Crystal, Case, Functional, Remark, "Base-10 logarithm of the per-site net rate in s⁻¹ at 150 °C, assuming no competing reactions", "Base-10 logarithm of the per-site net rate in s⁻¹ at 250 °C, assuming no competing reactions", "Base-10 logarithm of the per-site net rate in s⁻¹ at 350 °C, assuming no competing reactions", "Base-10 logarithm of the per-site net rate in s⁻¹ at 450 °C, assuming no competing reactions"
amorphous SiO2 with 4.1 OH/nm², "reaction O-H* + BCl3 → O-BCl2* + HCl, 1.45 nm² periodic slab, gas held at 10 Pa", transition-state theory on optB88-vdW//r²SCAN+rVV10, r2SCAN+rVV10 missed its lab check on sticking probabilities; one patch of a glass that a learned potential made; the slab has a lower form, 4.4, 4.1, 3.7, 3.3